Simulation summary

ZnRb2GeS4 (I-42m, no. 121) by DFT (PBEsol) -> bulk modulus B 28 GPa
In4PAs3 (P3m1) by WC -> calculated band-gap energy 0.00 eV
InGaSTe2 (Cc) by r2SCAN meta-GGA -> mean shortest distance from In to any other atom 2.426 Å
Pb3Sn3Si2 (P3m1, no. 156) by DFT-LDA -> average DOS within approximately ±0.2 eV of the Fermi level 0.175 states/eV per atom
Al2GaN3 (Immm, no. 71), +1.5% biaxial strain parallel to (010), zero out-of-plane strain by r2SCAN meta-GGA -> average nearest-neighbour interatomic distance 2.044 Å, minimum distance from Ga to its nearest neighbors 2.051 Å, longest center-to-vertex distance in the Ga coordination polyhedron 2.120 Å
GaNaGe (P6_3/mmc, no. 194) by r2SCAN meta-GGA (remark: doubtful: two programs disagree under PBEsol) -> harmonic average of the effective mass of holes over crystal directions 0.103 mₑ
Ta2Hf2CN3 (P3m1, no. 156) by r2SCAN meta-GGA -> mass per unit volume 14.29 g cm⁻³, average nearest-neighbour interatomic distance 2.211 Å, lattice parameter a 3.076 Å, unit-cell parameter c 10.97 Å, average of the 6 shortest interatomic distances from the Ta site 2.225 Å
KNbO3 (Amm2), -1.6% biaxial strain in the (010) plane by HSE06 hybrid DFT -> calculated band-gap energy 3.47 eV
HgSrAsH (P3m1, no. 156) by DFT (PBEsol) -> harmonic average of the effective mass of holes over crystal directions 0.364 mₑ, Hill shear modulus 29.04 GPa, Young's modulus (Voigt–Reuss–Hill average) 72.87 GPa, stiffness matrix element C11 115.5 GPa, stiffness matrix element C12 41.66 GPa
SnCo2Fe8Ge (I4/mmm, no. 139) by DFT (PBEsol) -> formation energy from the elements 0.05 eV atom⁻¹
ZnPtRhMn (F-43m, no. 216) by r2SCAN meta-GGA -> magnetization M 1.14 μB/atom
Mg2SeTe (P4/mmm), +3.38% shear strain between [100] and [001] by r2SCAN meta-GGA -> ΔE vs. the undeformed cell 3.272 meV atom⁻¹, shear stress 1.323 GPa
AlAuSr2 (R3m, no. 160) by DFT (PBEsol) -> volume 34.4 Å^3/atom
RbGdIn2I6 (R3) by DFT (PBEsol) -> Debye temperature from elastic constants 65.41 K
GaNb2Ta (P4/mmm, no. 123) by HSE06 hybrid DFT -> calculated band-gap energy 0.00 eV
GaPd2Ba (R-3m, no. 166) by r²SCAN+rVV10 -> volume 23.2 Å^3/atom